{"compound": "SrZrO3 with the perovskite structure", "system": "Pnma phase, (110) film biaxially strained by +2%", "method": "DFT (LDA)", "remark": "not checked against measurements", "computed band gap [eV]": 3.64}
{"compound": "polar o-Hf0.5Zr0.5O2 with 6.25% of the cations replaced by La and 1.56% of the O sites left vacant as compensation", "system": "epitaxial constraint: polar phase (001), biaxial strain -2%, orientation of lowest energy for this phase, 1 SQS, Hf15Zr15La2O63", "method": "DFT-PBEsol", "remark": "not checked against measurements", "computed band gap (counting any defect levels) [eV]": 3.54}
{"compound": "antipolar Pbca phase of Hf0.5Zr0.5O2 with In and Ta substituted on 6.25% and 6.25% of the cation sites, respectively", "system": "fully relaxed, single Hf14Zr14In2Ta2O64 SQS", "method": "HSE06 on r²SCAN+rVV10 geometries", "remark": "not checked against measurements", "computed band gap (counting any defect levels) [eV]": 5.35}
{"compound": "zinc blende AlN co-doped with 4.17% Ca and 4.17% Hf on the cation sites", "system": "fully relaxed, single Al44Ca2Hf2N48 SQS", "method": "DFT-PBEsol", "remark": "the same calculation in HSE06 missed its lab check", "computed band gap (counting any defect levels) [eV]": 1.96}
{"compound": "(La, W)-codoped t-HfO2 (P42/nmc) with dopants on 12.5% and 6.25% of cation sites, respectively", "system": "fully relaxed, single Hf26La4W2O64 SQS", "method": "HSE06 on r²SCAN+rVV10 geometries", "remark": "not checked against measurements; the tetragonal cell is distorted, and is tetragonal only on average", "computed band gap (counting any defect levels) [eV]": 4.44}
{"compound": "a bilayer of H-WSTe (Te-W-S from the bottom) on WSe2 in AbA CbC stacking", "system": "sites lettered from the bottom, anions in capitals, strained to a common lattice", "method": "HSE06 on r²SCAN+rVV10 geometries", "remark": "not checked against measurements", "computed band gap [eV]": 1.16}
{"compound": "vacancy-compensated antipolar Pbca-ZrO2 (12.5 cation% Gd, 6.25 cation% Si, 3.12% of O sites vacant)", "system": "fully relaxed, single Zr26Gd4Si2O62 SQS", "method": "DFT (r2SCAN)", "remark": "not checked against measurements; 4f levels left out", "computed band gap (counting any defect levels) [eV]": 4.16}
{"compound": "tetragonal P42/nmc ZrO2 with Mg substituting 6.25% of the cation sites and charge-compensating vacancies on 3.12% of the O sites", "system": "fully relaxed, single Zr30Mg2O62 SQS", "method": "r²SCAN+rVV10", "remark": "not checked against measurements", "computed band gap (counting any defect levels) [eV]": 4.51}